DFT results

Q: What does DFT (r2SCAN) give for PtSiS (Pca2$_1$)?
A: The elastic constant (C44) is 71.2 GPa, the elastic constant (C55) is 73.5 GPa and the elastic constant (C66) is 74.9 GPa.

Q: What does DFT (r2SCAN) give for zinc aluminum oxide (ZnAl$_{10}$O$_{16}$) (R3m)?
A: The elastic constant (C11) is 421 GPa, the elastic constant (C12) is 132 GPa, the elastic constant (C13) is 105 GPa, the elastic constant (C33) is 388 GPa, the elastic constant (C44) is 89.9 GPa and the elastic constant (C14) is -37.2 GPa.

Q: What does r²SCAN+U and HSE06 give for titanium vanadium oxide (TiV$_2$O$_6$) (Cm)?
A: The elastic constant (C11) is 208 GPa, the elastic constant (C12) is 90.5 GPa, the elastic constant (C13) is 99.5 GPa, the elastic constant (C22) is 357 GPa, the elastic constant (C23) is 108 GPa and the elastic constant (C33) is 308 GPa.

Task: estimate the DFT (r2SCAN) result for AlPS4 (I-4).
Answer: elastic constant (C11) 49.6 GPa, elastic constant (C12) 1.6 GPa, elastic constant (C13) 25.5 GPa, elastic constant (C33) 46.2 GPa, elastic constant (C44) 29.5 GPa and elastic constant (C66) 15.4 GPa

Q: What does DFT (r2SCAN) give for HgCu$_2$SiS$_4$ (Pmn2$_1$)?
A: The elastic constant (C44) is 26.1 GPa, the elastic constant (C55) is 26.8 GPa and the elastic constant (C66) is 27.1 GPa.

Q: What does DFT (r2SCAN) give for the Nb-Ni-Ga compound NbNiGa (F$\bar{4}$3m)?
A: The elastic constant (C11) is 290 GPa, the elastic constant (C12) is 112 GPa and the elastic constant (C44) is 95.7 GPa.

Q: What does r²SCAN+rVV10 and r²SCAN give for indium aluminum antimonide (InAlSb$_2$) (R3m)?
A: The elastic constant (C11) is 91.5 GPa, the elastic constant (C12) is 33.3 GPa, the elastic constant (C13) is 28.3 GPa, the elastic constant (C33) is 98.5 GPa, the elastic constant (C44) is 23.5 GPa and the elastic constant (C14) is -7.7 GPa.

Q: What does DFT (r2SCAN) give for beta-AgVO3 (Cm)?
A: The elastic constant (C46) is 8.9 GPa.

Q: What does r²SCAN+rVV10 and r²SCAN give for Sn$_4$Se$_3$S (Pm)?
A: The elastic constant (C44) is 20.5 GPa, the elastic constant (C55) is 21.8 GPa, the elastic constant (C66) is 35.9 GPa, the elastic constant (C15) is 0.8 GPa, the elastic constant (C25) is 0.4 GPa and the elastic constant (C35) is 0.5 GPa.

Task: estimate the r²SCAN+rVV10 and r²SCAN result for ZnCdTeSe (R3m).
Answer: elastic constant (C11) 74.8 GPa, elastic constant (C12) 34.6 GPa, elastic constant (C13) 35.3 GPa, elastic constant (C33) 95.8 GPa, elastic constant (C44) 16.1 GPa and elastic constant (C14) -6.8 GPa

Task: estimate the r²SCAN+rVV10 and r²SCAN result for Ag2CdSnSeS3 (Cm).
Answer: elastic constant (C44) 18.1 GPa, elastic constant (C55) 14.8 GPa, elastic constant (C66) 6.1 GPa, elastic constant (C15) 0.6 GPa, elastic constant (C25) 1.6 GPa and elastic constant (C35) 1.5 GPa

Task: estimate the DFT (r2SCAN) result for zinc tin sulfide (Zn$_2$SnS$_4$) (I$\bar{4}$2m).
Answer: elastic constant (C11) 58.1 GPa, elastic constant (C12) 29.4 GPa, elastic constant (C13) 34.5 GPa, elastic constant (C33) 68.7 GPa, elastic constant (C44) 36.1 GPa and elastic constant (C66) 34.4 GPa

Q: What does r²SCAN+U and HSE06 give for lanthanum vanadium oxide (La$_3$VO$_6$) (Cmc2$_1$)?
A: The elastic constant (C11) is 186 GPa, the elastic constant (C12) is 71.6 GPa, the elastic constant (C13) is 88.7 GPa, the elastic constant (C22) is 182 GPa, the elastic constant (C23) is 86.5 GPa and the elastic constant (C33) is 234 GPa.

Q: What does r²SCAN+rVV10 and r²SCAN give for Sb$_2$O$_5$C (Cm)?
A: The elastic constant (C46) is 12.0 GPa.

Task: estimate the r²SCAN+rVV10 and r²SCAN result for Ag$_2$SrSiSe$_4$ (I222).
Answer: elastic constant (C11) 102 GPa, elastic constant (C12) 47.2 GPa, elastic constant (C13) 37.3 GPa, elastic constant (C22) 55.8 GPa, elastic constant (C23) 32.2 GPa and elastic constant (C33) 55.0 GPa

Task: estimate the DFT (r2SCAN) result for magnesium zinc sulfide (MgZnS$_2$) (I$\bar{4}$2d).
Answer: elastic constant (C11) 90.1 GPa, elastic constant (C12) 57.5 GPa, elastic constant (C13) 58.6 GPa, elastic constant (C33) 87.3 GPa, elastic constant (C44) 39.2 GPa and elastic constant (C66) 36.7 GPa

Task: estimate the DFT (r2SCAN) result for CaZn3O4 (Cm).
Answer: elastic constant (C11) 161 GPa, elastic constant (C12) 99.1 GPa, elastic constant (C13) 99.7 GPa, elastic constant (C22) 180 GPa, elastic constant (C23) 103 GPa and elastic constant (C33) 167 GPa

Q: What does DFT (r2SCAN) give for ZnCu$_2$SiSeS$_3$ (Cm)?
A: The elastic constant (C11) is 146 GPa, the elastic constant (C12) is 43.1 GPa, the elastic constant (C13) is 67.7 GPa, the elastic constant (C22) is 137 GPa, the elastic constant (C23) is 68.6 GPa and the elastic constant (C33) is 113 GPa.

Task: estimate the DFT (r2SCAN) result for Fe$_2$Se$_3$S (Pm).
Answer: elastic constant (C11) 259 GPa, elastic constant (C12) 85.6 GPa, elastic constant (C13) 41.8 GPa, elastic constant (C22) 258 GPa, elastic constant (C23) 39.3 GPa and elastic constant (C33) 330 GPa

Q: What does DFT (r2SCAN) give for Cu2In2TeS3 (C2)?
A: The elastic constant (C44) is 35.1 GPa, the elastic constant (C55) is 22.9 GPa, the elastic constant (C66) is 35.6 GPa, the elastic constant (C15) is -9.7 GPa, the elastic constant (C25) is 0.7 GPa and the elastic constant (C35) is 11.4 GPa.

Task: estimate the DFT (r2SCAN) result for magnesium beryllium sulfide (MgBeS$_2$) (Cm).
Answer: elastic constant (C11) 137 GPa, elastic constant (C12) 32.9 GPa, elastic constant (C13) 57.0 GPa, elastic constant (C22) 129 GPa, elastic constant (C23) 50.8 GPa and elastic constant (C33) 132 GPa

Q: What does DFT (r2SCAN) give for dialuminium titanium pentaoxide (Cmc2$_1$)?
A: The elastic constant (C11) is 375 GPa, the elastic constant (C12) is 169 GPa, the elastic constant (C13) is 153 GPa, the elastic constant (C22) is 360 GPa, the elastic constant (C23) is 92.1 GPa and the elastic constant (C33) is 351 GPa.

Q: What does r²SCAN+rVV10 and r²SCAN give for SnCdAsP (Cc)?
A: The elastic constant (C44) is 38.9 GPa, the elastic constant (C55) is 38.9 GPa, the elastic constant (C66) is 18.4 GPa, the elastic constant (C15) is -0.5 GPa, the elastic constant (C25) is 0.9 GPa and the elastic constant (C35) is -0.4 GPa.

Task: estimate the r²SCAN+U and HSE06 result for strontium lanthanum iron oxide (SrLaFeO$_4$) (I4mm).
Answer: elastic constant (C11) 250 GPa, elastic constant (C12) 78.9 GPa, elastic constant (C13) 113 GPa, elastic constant (C33) 257 GPa, elastic constant (C44) 81.6 GPa and elastic constant (C66) 74.7 GPa

Task: estimate the DFT (r2SCAN) result for lanthanum yttrium oxide (LaY$_3$O$_6$) (C2).
Answer: elastic constant (C44) 64.3 GPa, elastic constant (C55) 47.7 GPa, elastic constant (C66) 65.3 GPa, elastic constant (C15) 1.6 GPa, elastic constant (C25) 0.9 GPa and elastic constant (C35) 1.4 GPa

Task: estimate the DFT (r2SCAN) result for TaMgLaCaO$_6$ (Pc).
Answer: elastic constant (C44) 102 GPa, elastic constant (C55) 90.9 GPa, elastic constant (C66) 74.3 GPa, elastic constant (C15) 3.1 GPa, elastic constant (C25) -1.5 GPa and elastic constant (C35) 0.1 GPa

Q: What does DFT (r2SCAN) give for wurtz-kesterite SnZnLi$_2$Se$_4$?
A: The elastic constant (C11) is 67.7 GPa, the elastic constant (C12) is 20.2 GPa, the elastic constant (C13) is 20.3 GPa, the elastic constant (C22) is 60.0 GPa, the elastic constant (C23) is 27.7 GPa and the elastic constant (C33) is 51.3 GPa.

Q: What does r²SCAN+rVV10 and r²SCAN give for yttrium gold selenide (YAuSe$_2$) (Pmn2$_1$)?
A: The elastic constant (C44) is 35.6 GPa, the elastic constant (C55) is 12.6 GPa and the elastic constant (C66) is 30.5 GPa.

Task: estimate the DFT (r2SCAN) result for Zn$_2$SeS (P3m1).
Answer: elastic constant (C11) 116 GPa, elastic constant (C12) 53.1 GPa, elastic constant (C13) 40.5 GPa, elastic constant (C33) 139 GPa, elastic constant (C44) 26.7 GPa and elastic constant (C14) -0.8 GPa

Task: estimate the DFT (r2SCAN) result for strontium calcium zinc nitride (SrCaZnN$_2$) (I4mm).
Answer: elastic constant (C11) 139 GPa, elastic constant (C12) 32.3 GPa, elastic constant (C13) 43.8 GPa, elastic constant (C33) 206 GPa, elastic constant (C44) 25.1 GPa and elastic constant (C66) 53.3 GPa

Q: What does r²SCAN and PBEsol+U give for silver chromium diselenide (R3m)?
A: The elastic constant (C11) is 106 GPa, the elastic constant (C12) is 39.5 GPa, the elastic constant (C13) is 54.0 GPa, the elastic constant (C33) is 146 GPa, the elastic constant (C44) is 17.2 GPa and the elastic constant (C14) is -3.9 GPa.

Task: estimate the DFT (r2SCAN) result for scandium metaphosphate (Cc).
Answer: elastic constant (C11) 116 GPa, elastic constant (C12) 28.0 GPa, elastic constant (C13) 13.6 GPa, elastic constant (C22) 101 GPa, elastic constant (C23) 30.9 GPa and elastic constant (C33) 76.0 GPa